First-principles data

| Compound | Space group | Case | Functional | Remark | Result |
|---|---|---|---|---|---|
| SiH3N(CH3)2 adsorbed at 5.7 CO nm⁻² precoverage on the Ni-terminated δ-Ni2Si(100) surface (axes b<a<c) | - | A = 1.05 nm² | optB88-vdW//rev-vdW-DF2 | the same calculation in rev-vdW-DF2 missed its lab check on clean surfaces; the layer rearranges into a higher form than its reference, and a lower one may exist; an adsorbed state may be short-lived; it may split as it lands | ΔE_ads (negative for stable adsorption) -1.58 eV; shift in adsorption energy vs. the clean surface (positive if weaker) 0.57 eV |
| reaction TaCp2(NH)* + H* → TaCp(NH)* + CpH* on N-terminated ε-TaN(10-11) | - | - | rev-vdW-DF2 | this method missed its lab check; the barrier may be far too high, as the path may not begin at the reactant's lowest pose; the path's real top is probably higher; only an estimate, as no saddle converged | E_a relative to separately adsorbed reactants 2.31 eV |
| cation-codoped polar orthorhombic ZrO2 containing Si (3.12% of cation sites) and Ti (3.12% of cation sites) | - | fully relaxed, one Zr30SiTiO64 SQS, uniform shift-across (SA) switching path through Pbcm, O passing through the cation planes | r²SCAN+rVV10 | not checked against measurements; the polar phase is strongly distorted | ferroelectric switching barrier 137.2 meV per formula unit; relative energy of the reversed state (initial state = 0, dopants not redistributed) 6.2 meV per formula unit; spontaneous polarization P_s (half the switched charge along c) 78.5 μC cm⁻² |
| MoN | Pnma, no. 62 | Nb diffusion via vacancies, replacing molybdenum, paired with a molybdenum vacancy, axes b < c < a, rich limits from the pure elements or spontaneous vacancy formation, competing compounds not considered | PBEsol on r²SCAN geometries | the same calculation in r2SCAN missed its lab check; the perfect host can distort, which makes this less sure; diffusion in real samples may be far faster | activation energy for diffusion including vacancy formation in the molybdenum-rich limit 4.18 eV; activation energy for diffusion including vacancy formation in the nitrogen-rich limit 3.11 eV |